First-principles data

Gd,F-codoped polar orthorhombic ZrO2 (Pca2₁) with Gd on 3.12% of cation sites and F on 1.56% of anion sites, zero stress, single Zr31GdO63F SQS, single domain, axis 1 ∥ long axis, axis 3 ∥ P (fluorite reference); HSE06 (remark: not checked against measurements); stiffness matrix element C11 343 GPa; stiffness matrix element C22 397 GPa; stiffness matrix element C33 390 GPa; stiffness matrix element C23 130 GPa; stiffness matrix element C13 99 GPa; stiffness matrix element C12 132 GPa
Y-doped wurtzite Ga0.75Sc0.25N with Y on 4.17% of cation sites, unstressed single-domain crystal, disorder represented by a single Ga34Sc12Y2N48 quasirandom cell; r2SCAN (remark: not checked against measurements); stiffness matrix element C11 285 GPa; stiffness matrix element C12 137 GPa; stiffness matrix element C13 117 GPa; stiffness matrix element C33 246 GPa; stiffness matrix element C44 77 GPa